First-principles data

Q: What does HSE06 hybrid DFT give for the (11-20) surface of FeIr2 (P-3m1) (film thickness 6.7 Å) (remark: doubtful: it includes the strain energy of another functional's geometry)?
A: The surface energy per unit area is 2.75 J/m^2.

Q: What does OFR2 give for the (1 0 0) surface of In3Ni7 (C2/m) (film thickness 13.0 Å) (remark: doubtful: it includes the strain energy of another functional's geometry)?
A: The surface energy per unit area is 1.51 J/m^2.